Cd₂Sn₂SbP₃ [No. 5] by r²SCAN => compression modulus 58 GPa
Rb2VO3 [Cmcm] by r2SCAN+U => compression modulus 58 GPa
HoB [R-3m] by r2SCAN+D4 => compression modulus 87 GPa
Sr3Fe2O5 [Immm] by r2SCAN+rVV10 => compression modulus 113 GPa
Cr5SiB2 [I4/mcm], no spin by r²SCAN => compression modulus 271 GPa
Ba₃ZnIn [No. 63] by r2SCAN+rVV10 => compression modulus 17 GPa
PtAgBi2 [P-3m1] by r2SCAN+rVV10 => compression modulus 86 GPa
YAl2 [Fd-3m] by r²SCAN => compression modulus 86 GPa [experiment: bulk modulus 80 GPa]
Fe₄CoGe₂ [No. 166] by r²SCAN => compression modulus 141 GPa
magnesium hexafluorostannate [No. 148] by r2SCAN+rVV10 => compression modulus 30 GPa
Ti₅As₃ [No. 62] by r²SCAN => compression modulus 144 GPa
ThOs₂SiC [No. 63] by r²SCAN => compression modulus 228 GPa
Y₆SbSe₄ [No. 63] by r2SCAN+rVV10 => compression modulus 79 GPa
La₃PbSn₆ [No. 65] by r²SCAN => compression modulus 54 GPa
PN₅S₃F₂ [No. 160] by r2SCAN+rVV10 => compression modulus 12 GPa
VW₃ [No. 225] by PBEsol => compression modulus 296 GPa
Ra₃Zr₂O₇ [No. 139] by r²SCAN => compression modulus 120 GPa
Al₁₆Ti₇TcO₄₀ [No. 42] by r²SCAN => compression modulus 201 GPa
BiZr4Te3 [P-6m2] by r2SCAN+rVV10 => compression modulus 100 GPa
Ti₂Ta₃B₆ [No. 38] by r²SCAN => compression modulus 276 GPa
Sr2GeO4 [I4/mmm] by r2SCAN+U => compression modulus 133 GPa
Ni₇RhO₁₆ [No. 164] by r2SCAN+U+rVV10 => compression modulus 84 GPa
Ba₃Cu₂O₆ [No. 139] by r²SCAN => compression modulus 100 GPa
defect chalcopyrite mercury gallium telluride [No. 82] by r2SCAN+rVV10 => compression modulus 34 GPa